First-principles data

Ir(111), with a quarter layer of O in fcc hollows (2×2), surface Ir atom (bonded to 9 Ir, and to Si of the adsorbate; 1.2 Å below the adsorbate-free surface's top heavy atom) beside reacted SiH3 (split into Si (on Ir and O), OH (with O from the slab, with no bond to the surface) and 2 × H (on Ir)), coverage 0.98 per nm² by r2SCAN+rVV10 (remark: other products may be lower) => shortest bond length Ir-Ir 2.62 Å, longest bond length Ir-Ir 2.85 Å, bond length Ir-Si (to the adsorbate) 2.27 Å